Computed values

Q: What does r²SCAN+rVV10, against HSE06's band edges give for an interstitial zinc atom in ordered GaSb0.75As0.25 (P-43m)?
A: The EC − ED is 0.23 eV and the energy separation between the deepest defect level and the nearest band edge is 0.23 eV.

Q: What does a hydrogen-like model (on r²SCAN's band mass) give for an interstitial chlorine atom in Ag3Ge5P6 (I-43m) (remark: a hydrogen-like estimate)?
A: The EC − ED is 0.01 eV and the energy separation between the deepest defect level and the nearest band edge is 0.01 eV.